{"compound": "WTiP2", "space_group": "P-3m1, No. 164", "method": "GAM", "remark": "doubtful: it relaxed to a cell whose proportions differ from the given one's by over 8%", "density of states within about 0.4 eV of the Fermi level [states/eV per atom]": 0.339}